r2SCAN+rVV10 predicts that S vacancy filled by CO in a freestanding 2H-MoS2 monolayer (remark: a lower bound, as the guest's own compounds aren't counted; not checked against measurements) has a zero-charge formation energy under molybdenum-rich conditions, with carbon from graphite and oxygen from O2 gas of -0.24 eV and a zero-charge formation energy under sulfur-rich conditions, with carbon from graphite and oxygen from O2 gas of 1.15 eV. r2SCAN+rVV10 gives B adsorbed on free-standing single-layer 2H-WSe2 (remark: the same atoms are lower as another defect; not checked against measurements) a formation enthalpy of the neutral defect relative to α-B of 4.17 eV. rev-vdW-DF2 predicts that substitutional W on the S sublattice next to an adjacent V_S in the same S sublayer of unsupported monolayer 2H-WS2 (remark: not checked against measurements) has a ΔEf(D⁰) with bcc W and α-S reservoirs of 8.71 eV, an E_f (q = 0, W-rich) of 6.22 eV and an E_f (q = 0, S-rich) of 11.20 eV.